DFT results

According to PET-OMat-S (machine-learned potential), tetragonal MnFeCo₆ (No. 139) has a volume of 10.3 Å³ per atom.
According to r²SCAN+D3(BJ), rhombohedral ZnS₂C₂Se₆F₆ (No. 148) (P = 6 GPa) has a volume of 16.0 Å³ per atom.